When Ga2AgCuMn4 [Pm] (on the lattice of V4CuAgGa2) is calculated with PBEsol (remark: doubtful), the total magnetic moment per atom is 0.44 μB/atom.
When Co6FeW [I4/mmm] (on the lattice of WFeIr6) is calculated with r2SCAN, the total magnetic moment per atom is 1.33 μB/atom.
When PtCoLaSi2 [P4/nmm] (on the lattice of LaIrPtSi2) is calculated with r2SCAN, the total magnetic moment per atom is 0.13 μB/atom.
When Pt4PdCo7 [P-1] is calculated with r2SCAN, the total magnetic moment per atom is 1.28 μB/atom.
When Cu2Ni2Co3 [C2/m] is calculated with PBEsol, the total magnetic moment per atom is 0.84 μB/atom.
We ran r2SCAN on V3WFe2 [P4/mmm] (remark: doubtful) and found that its total magnetic moment per atom is 0.25 μB/atom.
When BiZnEu [P63/mmc] is calculated with PBEsol, the total magnetic moment per atom is 2.38 μB/atom.
We ran LDA on CuO [Cmce] (on the lattice of SnO) (remark: doubtful: it relaxed to a cell whose proportions differ from the given one's by over 8%) and found that its total magnetic moment per atom is 0.00 μB/atom.
When Sc2MnCuC [P4/mmm] is calculated with HSE03 (remark: not the ground state), the total magnetic moment per atom is 0.59 μB/atom.
Experimentally, unstrained VAu4 (I4/m) has a saturation moment per atom of 0.2 μB (0 K, approximate value, ordered alloy). When VAu4 [C2/m] (+3% biaxial strain in the (100) plane, other dimensions held) is calculated with LDA, the total magnetic moment per atom is 0.00 μB/atom.
We ran vdW-DF-C09 on CrV2S4Se2 [P3m1] and found that its total magnetic moment per atom is 0.15 μB/atom.
When CrPO4 [Cmcm] (at 15 GPa) is calculated with HSE06, the total magnetic moment per atom is 0.50 μB/atom.
When NbCo2Pt [P4/mmm] is calculated with PBEsol, the total magnetic moment per atom is 0.18 μB/atom.
When Li2Cu2CrTe4 [C2/m] is calculated with r2SCAN, the total magnetic moment per atom is 0.31 μB/atom.
When Co8Fe [I4/mmm] (-2% uniaxial strain along [110]) is calculated with PBEsol, the total magnetic moment per atom is 1.70 μB/atom.
When VW3Se7Te [P3m1] is calculated with HSE12s, the total magnetic moment per atom is 0.09 μB/atom.